{"formula": "Rb3BAs2", "sg": "C2/c", "xc": "GW (G0W0@PBEsol)", "theoretical band gap E_g [eV]": 2.4}
{"formula": "niobium(II) oxide (NbO)", "sg": "Pm-3m", "case": "under biaxial strain of +2% in the (110) plane", "xc": "HSE06", "theoretical band gap E_g [eV]": 0.0, "expt.": "unstrained NbO (NaCl type, Pm-3m): band gap = 0 eV (a metal, no gap)"}